First-principles data

Within GGA-PBEsol, off-center N on Si's site in RhSi (space group Pnma, No. 62) (remark: not checked against measurements) is found to have a defect formation energy relative to the lowest-energy N site at the Rh-rich limit where a native defect becomes spontaneous of 0.00 eV, a defect formation energy relative to the lowest-energy N site at the Si-rich limit where a native defect becomes spontaneous of 4.01 eV and an E_f − E_f,min for N sites at mid-range chemical potentials of 1.07 eV.